DFT results

[rMS-RPBEl] K4Ta3NbO12 (#166), substitutional Sr on the K site (site 1 of 2), 1 in 8 (remark: doubtful: it includes the strain energy of another functional's geometry): substitution energy = -2.3 eV
[LDA] HfTi3As2P2 (#156), substitutional C on the P site (next to 6 Ti), 1 in 8 (remark: doubtful: it includes the strain energy of another functional's geometry): substitution energy = 1.5 eV